First-principles data

Q: What does DFT (r2SCAN) give for CaY₂Mg₅ intermetallic [I4/mmm]?
A: The field gradient Vzz (Ca) is -0.83 ×10²¹ V/m², the field gradient's asymmetry (Ca) is 0.00, the quadrupole coupling size (Ca) is 0.820 MHz, the highest NQR line (Ca) is 0.176 MHz, the field gradient Vzz (Y) is 1.38 ×10²¹ V/m² and the field gradient's asymmetry (Y) is 0.00.

Task: estimate the DFT (r2SCAN) result for TiNi4Rh [F-43m].
Answer: field gradient Vzz (Ti) 0.00 ×10²¹ V/m², field gradient Vzz (Ni) 0.93 ×10²¹ V/m², field gradient's asymmetry (Ni) 0.00, quadrupole coupling size (Ni) 3.65 MHz, highest NQR line (Ni) 1.82 MHz and field gradient Vzz (Rh) 0.00 ×10²¹ V/m²

Q: What does DFT (r2SCAN) give for CaLaNi4In2 [Pmm2]?
A: The field gradient Vzz (Ca) is 1.54 ×10²¹ V/m², the field gradient's asymmetry (Ca) is 0.04, the quadrupole coupling size (Ca) is 1.52 MHz, the highest NQR line (Ca) is 0.326 MHz, the field gradient Vzz (La) is 4.37 ×10²¹ V/m² and the field gradient's asymmetry (La) is 0.96.

Task: estimate the DFT (r2SCAN) result for Re₆IrPd intermetallic [P-6m2].
Answer: field gradient Vzz (Pd) -2.48 ×10²¹ V/m², field gradient's asymmetry (Pd) 0.00, quadrupole coupling size (Pd) 39.6 MHz and highest NQR line (Pd) 11.9 MHz

Task: estimate the r²SCAN+rVV10 result for CsI₂ (cesium iodide) [C2/m].
Answer: field gradient Vzz (Cs) 2.50 ×10²¹ V/m², field gradient's asymmetry (Cs) 0.47, quadrupole coupling size (Cs) 0.207 MHz and highest NQR line (Cs) 0.043 MHz

Task: estimate the r²SCAN+rVV10 result for C₁₄H₂₈CdN₂O₁₂S₂ [P-1].
Answer: field gradient Vzz (N) 2.35 ×10²¹ V/m², field gradient's asymmetry (N) 0.17, quadrupole coupling size (N) 1.16 MHz, highest NQR line (N) 0.920 MHz, field gradient Vzz (Cd) 7.62 ×10²¹ V/m² and field gradient's asymmetry (Cd) 0.07

Task: estimate the DFT (r2SCAN) result for MnRuGe [P-62m].
Answer: field gradient Vzz (Mn) -3.27 ×10²¹ V/m², field gradient's asymmetry (Mn) 0.34, quadrupole coupling size (Mn) 26.1 MHz, highest NQR line (Mn) 7.65 MHz, field gradient Vzz (Ru) -3.59 ×10²¹ V/m² and field gradient's asymmetry (Ru) 0.12

Q: What does r²SCAN+rVV10 give for C₁₂H₇BrCl₂O₃S [P-1]?
A: The field gradient Vzz (S) is 8.49 ×10²¹ V/m², the field gradient's asymmetry (S) is 0.05, the quadrupole coupling size (S) is 14.3 MHz, the highest NQR line (S) is 7.13 MHz, the field gradient Vzz (Br) is 75.0 ×10²¹ V/m² and the field gradient's asymmetry (Br) is 0.11.

Q: What does r²SCAN+rVV10 give for CsRbGeSe₃ [C2/m]?
A: The field gradient Vzz (Cs) is 5.43 ×10²¹ V/m², the field gradient's asymmetry (Cs) is 0.13, the quadrupole coupling size (Cs) is 0.451 MHz, the highest NQR line (Cs) is 0.096 MHz, the field gradient Vzz (Rb) is 2.70 ×10²¹ V/m² and the field gradient's asymmetry (Rb) is 0.40.

Q: What does DFT (r2SCAN) give for Rb₂Mg₂O₃ (rubidium magnesium oxide) [P2₁/c]?
A: The field gradient Vzz (Rb) is -10.3 ×10²¹ V/m², the field gradient's asymmetry (Rb) is 0.94, the quadrupole coupling size (Rb) is 33.4 MHz, the highest NQR line (Rb) is 19.0 MHz, the field gradient Vzz (Mg) is 1.45 ×10²¹ V/m² and the field gradient's asymmetry (Mg) is 0.46.

Task: estimate the r²SCAN+U+rVV10 result for TlCuScCl₆ (thallium copper scandium chloride) [C2].
Answer: field gradient Vzz (Sc) -1.80 ×10²¹ V/m², field gradient's asymmetry (Sc) 0.62, quadrupole coupling size (Sc) 9.57 MHz and highest NQR line (Sc) 1.97 MHz

Q: What does DFT (r2SCAN) give for NpSi₃ (neptunium silicide) [Pm-3m]?
A: The field gradient Vzz (Si) is 5.44 ×10²¹ V/m² and the field gradient's asymmetry (Si) is 0.00.

Task: estimate the DFT (r2SCAN) result for SrYGa intermetallic [Pnma].
Answer: field gradient Vzz (Ga) -1.42 ×10²¹ V/m², field gradient's asymmetry (Ga) 0.74, quadrupole coupling size (Ga) 5.85 MHz and highest NQR line (Ga) 3.18 MHz

Task: estimate the r²SCAN+U result for Li₆CuCl₈ (lithium copper chloride) [I4/mmm].
Answer: field gradient Vzz (Cu) -19.0 ×10²¹ V/m², field gradient's asymmetry (Cu) 0.00, quadrupole coupling size (Cu) 101 MHz and highest NQR line (Cu) 50.5 MHz

Q: What does DFT (r2SCAN) give for CePdGa₃ intermetallic [Cmcm]?
A: The field gradient Vzz (Pd) is 5.03 ×10²¹ V/m², the field gradient's asymmetry (Pd) is 0.20, the quadrupole coupling size (Pd) is 80.2 MHz and the highest NQR line (Pd) is 23.9 MHz.

Task: estimate the DFT (r2SCAN) result for Ag₂MnCr₂Se₆ (silver manganese chromium selenide) [C2/m].
Answer: field gradient Vzz (Cr) 2.00 ×10²¹ V/m², field gradient's asymmetry (Cr) 0.32, quadrupole coupling size (Cr) 7.27 MHz and highest NQR line (Cr) 3.70 MHz

Task: estimate the DFT (r2SCAN) result for strontium orthostannate [Pbam].
Answer: field gradient Vzz (Sr) -9.08 ×10²¹ V/m², field gradient's asymmetry (Sr) 0.03, quadrupole coupling size (Sr) 67.0 MHz, highest NQR line (Sr) 11.2 MHz, field gradient Vzz (Sn) -15.9 ×10²¹ V/m² and field gradient's asymmetry (Sn) 0.68

Task: estimate the DFT (r2SCAN) result for Zn3MnSe4 [I-42m].
Answer: field gradient Vzz (Mn) -0.012 ×10²¹ V/m², field gradient's asymmetry (Mn) 0.20, quadrupole coupling size (Mn) 0.098 MHz, highest NQR line (Mn) 0.029 MHz, field gradient Vzz (Se) -6.53 ×10²¹ V/m² and field gradient's asymmetry (Se) 0.10

Q: What does DFT (r2SCAN) give for Ni₅Al₂Ge (nickel aluminum germanide) [I4/mmm]?
A: The field gradient Vzz (Al) is -0.73 ×10²¹ V/m², the field gradient's asymmetry (Al) is 0.00, the quadrupole coupling size (Al) is 2.59 MHz, the highest NQR line (Al) is 0.776 MHz, the field gradient Vzz (Ge) is 2.05 ×10²¹ V/m² and the field gradient's asymmetry (Ge) is 0.00.

Task: estimate the DFT (r2SCAN) result for gadolinium aluminate [Imma].
Answer: field gradient Vzz (Gd) -13.3 ×10²¹ V/m², field gradient's asymmetry (Gd) 0.60, quadrupole coupling size (Gd) 409 MHz, highest NQR line (Gd) 217 MHz, field gradient Vzz (Al) -0.27 ×10²¹ V/m² and field gradient's asymmetry (Al) 0.47

Task: estimate the r²SCAN+rVV10 result for ZnAu₂SiTe₄ [I-42m].
Answer: field gradient Vzz (Te) 37.0 ×10²¹ V/m² and field gradient's asymmetry (Te) 0.29

Task: estimate the r²SCAN+U+rVV10 result for RbCo₂PdBr₈ (rubidium cobalt palladium bromide) [P-1].
Answer: field gradient Vzz (Rb) 2.79 ×10²¹ V/m², field gradient's asymmetry (Rb) 0.34, quadrupole coupling size (Rb) 9.02 MHz, highest NQR line (Rb) 4.60 MHz, field gradient Vzz (Co) -1.30 ×10²¹ V/m² and field gradient's asymmetry (Co) 0.67

Task: estimate the DFT (r2SCAN) result for Ti₂Ni₂PdPtAl₂ [P-4m2].
Answer: field gradient Vzz (Ti) 0.83 ×10²¹ V/m², field gradient's asymmetry (Ti) 0.80, quadrupole coupling size (Ti) 4.98 MHz, highest NQR line (Ti) 0.994 MHz, field gradient Vzz (Pd) -0.36 ×10²¹ V/m² and field gradient's asymmetry (Pd) 0.00

Q: What does DFT (r2SCAN) give for Ca₂Rh₂O₇ (calcium rhodium oxide) [Fd-3m]?
A: The field gradient Vzz (Ca) is -7.46 ×10²¹ V/m², the field gradient's asymmetry (Ca) is 0.00, the quadrupole coupling size (Ca) is 7.36 MHz, the highest NQR line (Ca) is 1.58 MHz, the field gradient Vzz (Rh) is -4.09 ×10²¹ V/m² and the field gradient's asymmetry (Rh) is 0.00.